{"formula": "Al4GePd", "sg": "I41/amd, tetragonal", "xc": "r²SCAN", "absorptive part of the interband relative permittivity at 0.5 eV": 29, "absorptive part of the interband relative permittivity at 0.75 eV": 13, "absorptive part of the interband relative permittivity at 1 eV": 13, "absorptive part of the interband relative permittivity at 1.25 eV": 17, "absorptive part of the interband relative permittivity at 1.5 eV": 21, "absorptive part of the interband relative permittivity at 2 eV": 35}
{"formula": "BaCrS2", "sg": "P4/nmm, tetragonal", "xc": "r²SCAN", "absorptive part of the interband relative permittivity at 0.5 eV": 4.6, "absorptive part of the interband relative permittivity at 0.75 eV": 3.3, "absorptive part of the interband relative permittivity at 1 eV": 7.2, "absorptive part of the interband relative permittivity at 1.25 eV": 8.2, "absorptive part of the interband relative permittivity at 1.5 eV": 2.8, "absorptive part of the interband relative permittivity at 2 eV": 1.4}
{"formula": "AgBa2Ge", "sg": "P21/m, monoclinic", "xc": "r²SCAN", "absorptive part of the interband relative permittivity at 0.5 eV": 6.3, "absorptive part of the interband relative permittivity at 0.75 eV": 13, "absorptive part of the interband relative permittivity at 1 eV": 20, "absorptive part of the interband relative permittivity at 1.25 eV": 18, "absorptive part of the interband relative permittivity at 1.5 eV": 16, "absorptive part of the interband relative permittivity at 2 eV": 11}
{"formula": "InPt2SnSr", "sg": "P21/m, monoclinic", "xc": "r²SCAN", "absorptive part of the interband relative permittivity at 0.5 eV": 69, "absorptive part of the interband relative permittivity at 0.75 eV": 50, "absorptive part of the interband relative permittivity at 1 eV": 35, "absorptive part of the interband relative permittivity at 1.25 eV": 27, "absorptive part of the interband relative permittivity at 1.5 eV": 24, "absorptive part of the interband relative permittivity at 2 eV": 14}
{"formula": "PtSbSe", "sg": "P213, cubic", "xc": "r²SCAN", "absorptive part of the interband relative permittivity at 0.5 eV": 105, "absorptive part of the interband relative permittivity at 0.75 eV": 42, "absorptive part of the interband relative permittivity at 1 eV": 20, "absorptive part of the interband relative permittivity at 1.25 eV": 13, "absorptive part of the interband relative permittivity at 1.5 eV": 11, "absorptive part of the interband relative permittivity at 2 eV": 12}
{"formula": "As2PSb", "sg": "R3m, rhombohedral", "xc": "r²SCAN+rVV10", "absorptive part of the interband relative permittivity at 3 eV": 35, "absorptive part of the interband relative permittivity at 5 eV": 7.5}
{"formula": "O7Tl3W", "sg": "Cmcm, orthorhombic", "xc": "r²SCAN", "absorptive part of the interband relative permittivity at 3 eV": 3.1, "absorptive part of the interband relative permittivity at 5 eV": 7.3}
{"formula": "GdGeOs2Si", "sg": "I4mm, tetragonal", "xc": "r²SCAN", "absorptive part of the interband relative permittivity at 3 eV": 10, "absorptive part of the interband relative permittivity at 5 eV": 9.7}
{"formula": "Au2Pt", "sg": "P-3m1, trigonal", "xc": "r²SCAN", "absorptive part of the interband relative permittivity at 3 eV": 9.2, "absorptive part of the interband relative permittivity at 5 eV": 5.5}
{"formula": "Al2B2CrMo", "sg": "Amm2, orthorhombic", "xc": "r²SCAN", "absorptive part of the interband relative permittivity at 0.5 eV": 19, "absorptive part of the interband relative permittivity at 0.75 eV": 19, "absorptive part of the interband relative permittivity at 1 eV": 16, "absorptive part of the interband relative permittivity at 1.25 eV": 13, "absorptive part of the interband relative permittivity at 1.5 eV": 14, "absorptive part of the interband relative permittivity at 2 eV": 21}
{"formula": "BaRuIrSi2", "sg": "I-4m2", "xc": "r²SCAN", "absorptive part of the interband relative permittivity at 0.5 eV": 14, "absorptive part of the interband relative permittivity at 0.75 eV": 8.1, "absorptive part of the interband relative permittivity at 1 eV": 7.6, "absorptive part of the interband relative permittivity at 1.25 eV": 14, "absorptive part of the interband relative permittivity at 1.5 eV": 21, "absorptive part of the interband relative permittivity at 2 eV": 12}
{"formula": "PtScZnZr", "sg": "Pmmm, orthorhombic", "xc": "r²SCAN", "absorptive part of the interband relative permittivity at 3 eV": 9.4, "absorptive part of the interband relative permittivity at 5 eV": 13}